Calculated properties

Ti₄BC (space group Imma), at 8 GPa / SevenNet-l3i5 (machine-learned potential) / volume 12.8 Å³ per atom
CaLuSi₂ (space group Amm2) / PBEsol / volume 20.9 Å³ per atom
C₂₀H₁₇N₃O₃ (space group P1), at 1 GPa / DD-PBE0 / calculated band gap 5.29 eV
Fe2AsI (space group R3m), on the lattice of Fe2AsBr / SCAN / density of states within about 0.2 eV of the Fermi level 0.707 states/eV per atom / mean Fermi velocity 2.372 10⁵ m/s / spin polarisation near the Fermi level -54.92 % / largest spin moment on one atom 2.740 μB
Mn₃N₂ (space group I4/mmm) / r2SCAN (remark: not the ground state) / net moment 1.77 μB per atom
Cs₃PoF (space group Pm3̄m) / HSE06 / calculated smallest direct gap 2.426 eV / hole mass (harmonic mean over directions) 0.560 m_e
Ag₂CoGeSe₄ (space group Pmn2₁) / HSE06 (remark: not the ground state; doubtful) / calculated band gap 1.12 eV
La3CuZrS7 (space group P63), -1.2% biaxial strain in the (10-10) plane / PBEsol / calculated smallest direct gap 1.871 eV